{"formula": "Lu3Ni4Ir2B3", "sg": "C2", "xc": "PBE, from the Fermi surface", "directionally averaged Drude plasma energy [eV]": 2.04}
{"formula": "Cs2Au2Cl5", "sg": "Cmmm", "xc": "r2SCAN, from the Fermi surface", "directionally averaged Drude plasma energy [eV]": 2.07}
{"formula": "Ti3Mo2Si3C", "sg": "P63/mcm", "xc": "r2SCAN, from the Fermi surface", "directionally averaged Drude plasma energy [eV]": 3.52}
{"formula": "Ti2PTe2", "sg": "R-3m", "xc": "r2SCAN, from the Fermi surface", "directionally averaged Drude plasma energy [eV]": 3.31}
{"formula": "TlTa2Se4", "sg": "Imm2", "xc": "r2SCAN, from the Fermi surface", "directionally averaged Drude plasma energy [eV]": 2.13}
{"formula": "Hf5H3", "sg": "R-3m", "xc": "PBEsol, from the Fermi surface", "directionally averaged Drude plasma energy [eV]": 3.29}
{"formula": "Ca5Au2Cd", "sg": "I4/mcm", "xc": "r2SCAN+rVV10, from the Fermi surface", "directionally averaged Drude plasma energy [eV]": 3.15}
{"formula": "MoIn10S2", "sg": "P3m1", "xc": "r2SCAN+rVV10, from the Fermi surface", "directionally averaged Drude plasma energy [eV]": 6.70}